First-principles data

* Fe1 O8 Se2 Sr1 in P-1: r²SCAN+U ⟨V_Bader⟩(Sr) 17.7 Å³, ⟨V_Bader⟩(Fe) 9.5 Å³, ⟨V_Bader⟩(Se) 8.1 Å³, ⟨V_Bader⟩(O) 14.1 Å³
* Cr1 Te4 V2 in Cm: r²SCAN ⟨V_Bader⟩(Cr) 12.6 Å³, ⟨V_Bader⟩(V) 12.5 Å³, ⟨V_Bader⟩(Te) 34.0 Å³